Calculated properties

amorphous InGaZnO4, O atom (bonded to 1 In, 1 Ga and 2 Zn; 3.41 Å from the defect) at an O vacancy holding one H (charge +1; as H on metal; the missing O was bonded to 1 In, 1 Ga and 1 Zn; nearest metals Ga at 1.7 Å, Zn at 2.1 Å, In at 2.3 Å, Zn at 2.8 Å and Zn at 3.0 Å); DFT-r2SCAN (remark: such values missed their lab check; a learned potential made the glass); ¹⁷O QCC (C_Q): 2.72 MHz; electric field gradient asymmetry parameter: 0.24
CsCl-type CaPd; r2SCAN + Boltzmann transport with electron-phonon scattering (remark: this method missed its lab check); ρph(295 K): 7.09 μΩ·cm; EMFP at 295 K (ρλ product / phonon-limited resistivity): 24.1 nm
clean molybdenum (110) surface, tris(tert-butoxy)(hydroxy)silane adsorbed, 1.12 nm² cell; r2SCAN+rVV10 (remark: crowded by its periodic images; the adsorbed molecule has a nearly broken bond); shortest adsorbate–surface Si–Mo distance (Si of the adsorbate, Mo of the surface): 2.65 Å; shortest adsorbate–surface O–Mo distance (O of the adsorbate, Mo of the surface): 2.17 Å; maximum fractional increase in the molecule's Si-O bond length upon adsorption: 23 %; Q_Bader(adsorbate): -1.06 e
Al0.83Sc0.17N, layered hexagonal, buckling suppressed by constraint, Gd dopant on 4.17% of cation sites, stress-free, one quasi-random Al38Sc8Gd2N48 cell; r2SCAN+rVV10; effective coordination number of Al: 4.5; average bond distance of Al to its bonded neighbors: 1.967 Å; effective coordination number of Gd: 4.9; average bond distance of Gd to its bonded neighbors: 2.212 Å; effective coordination number of Sc: 4.8; average bond distance of Sc to its bonded neighbors: 2.095 Å
Fe(CO)(NO)⁻ + NO dissociation channel of gas-phase Fe(CO)(NO)2⁻; ωB97M-V//ωB97X-D3(BJ) (remark: not checked against measurements; spin-contaminated); 0 K dissociation energy: 2.04 eV
gas-phase dissociative electron attachment e⁻ + MoCp2Me2 → MoCpMe2 + Cp⁻; B2GP-PLYP-D3(BJ)//ωB97X-D3(BJ) (remark: not checked against measurements; a ground state's spin is unsure); Eth (thermochemical, 0 K): 2.37 eV
the gas-phase ion-pair formation e⁻ + BaH2 → BaH⁺ + H⁻ + e⁻; B2GP-PLYP-D3(BJ)//ωB97X-D3(BJ) (remark: not checked against measurements); Eth (thermochemical, 0 K): 6.52 eV
the reactant complex of the gas-phase oxidative addition Ru(Me-amd)2(CO) + H2O → RuH(Me-amd)2(OH)(CO), singlet; Me-amd: N,N'-dimethylacetamidinate; ωB97M-V//ωB97X-D3(BJ) (remark: not checked against measurements); enthalpy change from the free reactants at 298 K: -81.2 kJ/mol
amorphous In-Ga oxide (In:Ga = 2:1), In atom (bonded to 6 O; 3.44 Å from the defect) at an O vacancy holding one H (charge +1; as H on metal; the missing O was bonded to 2 In and 1 Ga; nearest metals In at 2.0 Å, In at 2.1 Å, Ga at 2.8 Å, In at 3.1 Å and Ga at 3.2 Å); LAK on r2SCAN geometries (remark: such values missed their lab check, which had only other elements; a learned potential made the glass; includes a lasting rearrangement of the glass); QCC C_Q for In-115: 150 MHz
Ge-vacancy defect in suspended monolayer GeS with the puckered, black-phosphorus-like structure; r2SCAN+rVV10 + spin-orbit coupling (remark: one charge is never the lowest in HSE06 (negative U); such values missed their lab check); charge-state transition level (0/1−) referenced to the VBM: 1.24 eV; charge-state transition level (0/1−) under the CBM: 0.71 eV; vacuum-aligned ε(0/-1): -4.09 eV; charge-state transition level (1−/2−) referenced to the VBM: 1.43 eV; charge-state transition level (1−/2−) under the CBM: 0.53 eV; vacuum-aligned ε(-1/-2): -3.91 eV
TaRhTe4 (space group Pmn21), r2SCAN structure, axes a < b < c; DFT-HSE06 (remark: without dispersion, so weakly bound layers or chains may lie too far apart; its Fermi surface is small, so slight doping could change this greatly; this method found a gap on its coarse mesh, which may be false); ρ₀λ product along a (constant mean free path approximation): 128 ×10⁻¹⁶ Ω m²; ρλ along the b axis at constant λ: 1290 ×10⁻¹⁶ Ω m²; ρ₀λ product along c (constant mean free path approximation): 1460 ×10⁻¹⁶ Ω m²; ρλ (constant λ, from direction-averaged σ): 324 ×10⁻¹⁶ Ω m²
a-SiO2 (4.1 OH/nm²), reaction O-H* + MoCl5 → O-MoCl4* + HCl at a full inhibitor layer of (tert-butyl)(dimethylamino)dimethylsilane (bound by SiMe2(tBu)(NMe2) + H* → SiC6H15* + C2H7N; 2.1 per nm²), less one molecule per cell,, 1.45 nm² cell; r2SCAN+rVV10 (remark: not checked against measurements; one patch of a glass that a learned potential made; the slab has a lower form); ETS − E(separated reactants): 0.12 eV; activation barrier relative to the adsorbed state: 0.90 eV; TS energy on the inhibited surface relative to that on the uninhibited surface, each at its best site: 0.54 eV; reaction energy from the separated reactants to the adsorbed products: -0.48 eV; energy of the separated products relative to the separated reactants: 0.11 eV
gas-phase reaction Ni(CO)4 → Ni(CO)3 + CO; PBE0-D3(BJ); reactant Ni-C distance to the leaving group: 1.805 Å; overall Wiberg-Mayer bond order between the leaving ligand and the rest of the complex: 0.59; reciprocal of the compliance constant of the bond that breaks: 223 N/m; QTAIM charge of the leaving ligand in the reactant: -0.12 e; electronic dissociation energy with fragments kept at their geometries in the reactant: 164 kJ/mol
regular Si-O bond near the interface of nitrided SiO2 on 4H-SiC(11-20), 0.7 Å into the amorphous SiO2 from interface 1, total charge 0, reaction: Si-O + HF → Si-F + H-O; RPBE (remark: one path at one site in one model; an end point may not be fully relaxed; not checked against measurements); Ea (forward): 1.05 eV; reverse activation energy: 0.12 eV; reaction energy, ΔE: 0.94 eV
dissociation of adsorbed Ru(CO) into Ru* and CO* on Ru(10-11); optB88-vdW//rev-vdW-DF2 (remark: the same calculation in rev-vdW-DF2 missed its lab check); transition-state energy relative to the adsorbed reactant: 0.08 eV
gaseous MoO(acac), name: (acetylacetonato)oxomolybdenum; ωB97M-V//ωB97X-D3(BJ) (remark: a ground state's spin is unsure); spin multiplicity of the lowest electronic state: 2